{"formula": "WF₆ adsorbed on the α-cristobalite SiO₂ (101) surface with 2.4 OSiMe3 nm⁻² and 2.4 OH nm⁻²", "case": "molecular adsorption, coverage 0.61 nm⁻²", "xc": "RPA@PBEsol//r2SCAN+rVV10", "remark": "not checked against measurements; one of several forms of this termination", "adsorption energy (negative if bound) [eV]": -0.20}
{"formula": "amorphous multicomponent oxide with In, Ga and Zn cations in a mole ratio of 3:2:1", "case": "Zn atom (neighbours O at 1.93, 1.99, 2.01 and 2.12 Å; H at 1.68 Å; nearest metal In at 3.06 Å; 1.68 Å from the defect) at interstitial H (charge 0; as H on metal; nearest metals Zn at 1.7 Å, Ga at 2.5 Å, In at 2.8 Å, Ga at 2.9 Å and In at 2.9 Å)", "xc": "LAK on r2SCAN geometries", "remark": "a learned potential made the glass; the isotropic part lacks core polarization; this form is never the stable one in HSE06", "isotropic ⁶⁷Zn hyperfine coupling [MHz]": -66.1, "principal ⁶⁷Zn hyperfine value (smallest in size) [MHz]": -43.4, "principal ⁶⁷Zn hyperfine value (middle in size) [MHz]": -64.6, "principal ⁶⁷Zn hyperfine value (largest in size) [MHz]": -90.2}
{"formula": "ZnO", "sg": "P6₃mc, No. 186", "case": "Na_Zn at the (0001) I2 stacking fault, net charge -1 e", "xc": "r²SCAN", "remark": "not checked against measurements", "segregation energy (on the site nearest the fault plane, negative if bound, from the side of the polar fault on which the guest's energy is lower) [eV]": 0.067, "segregation energy (on the lowest site near the fault, negative if bound, from the side of the polar fault on which the guest's energy is lower) [eV]": 0.021}
{"formula": "diamond cubic Si", "sg": "Fd-3m", "case": "C on Si's site next to interstitial C, charge 0, spin 1, about D2d symmetry, nucleus: Si with 4 Si at 2.35 to 2.36 Å, 9.24 Å from the atom with the most spin, mean of 8 alike", "xc": "DD-PBE0 on HSE06 geometries", "net spin on the atom (in its Voronoi cell) [electrons]": 0.004}